Simulation summary

AlOCl, nanosheet by PW91 → computed direct gap E_g,dir 6.144 eV
MnRb2Se2 (No. 72), +2.4% biaxial strain in the (100) plane, other dimensions held by PBE → average nearest-neighbor distance 3.002 Å, distance from manganese to the closest atom in its first coordination shell 2.593 Å, first-shell Mn bond distance (max.) 2.593 Å
ordered Si1.5Ge1.5N4 (No. 6) by PBEsol → cell length a 7.844 Å, unit-cell edge length b 3.006 Å, c lattice constant 7.872 Å, density ρ 4.264 g/cm³, average nearest-neighbor distance 1.769 Å, conventional unit cell angle β 119.6 degrees
ordered Sc0.5Al0.5N (No. 156) by PBE → density ρ 4.149 g/cm³, average nearest-neighbor distance 2.135 Å, cell length a 3.052 Å, c lattice constant 14.88 Å, average nearest-neighbor distance at the 6-coordinate Al site 2.102 Å
Sn3CuZr5 (No. 193) by r²SCAN → formation energy per atom -0.60 eV atom⁻¹
Ti2CN (P4/mmm) by PBE → V/N 9.8 Å3/atom
ordered Sn0.2Si0.8C (No. 160), +1.5% biaxial strain in the (0001) plane by PBEsol → strain perpendicular to the (0001) plane -0.358 %
ordered ZrS1.25Se0.75 (No. 8) by revPBE (remark: doubtful: the gap is so narrow that the bands may be crossed or inverted) → computed direct gap E_g,dir 0.046 eV
Al2GaInP4 (No. 156) by LDA → V/N 21.0 Å3/atom
Ag3YBr6 (Fm-3m) by r²SCAN → m_h* (harmonic average over directions) 0.650 m_e
HfZrPb2O6 (No. 99) by RPBE → computed direct gap E_g,dir 2.458 eV
H2PbNi2As2O10 (C2/m) by PBE (remark: not the ground state) → V/N 11.6 Å3/atom
ZnSiO3 (No. 72), -1.2% uniaxial strain along [001] by PBE → cell length a 9.489 Å, unit-cell edge length b 11.12 Å, c lattice constant 5.466 Å, density ρ 3.258 g/cm³, average nearest-neighbor distance 1.700 Å, distance from silicon to the closest atom in its first coordination shell 1.634 Å [measured: unstrained ZnSiO3 (amorphous): density = 3.86 g/cm³ (glass)]
Y2GaAlN4 (P3m1), at 3 GPa by PBE → cell length a 3.493 Å, c lattice constant 10.95 Å, density ρ 4.745 g/cm³, average nearest-neighbor distance 2.004 Å
cubic Laves phase Al2Lu by PBEsol → density of states within about 0.2 eV of the Fermi energy 0.615 states/eV per atom
Zn2CdS3 (No. 156), on the lattice of CdZn2Se3 by Stillinger-Weber (force field) → second-order elastic constant C44 32.84 GPa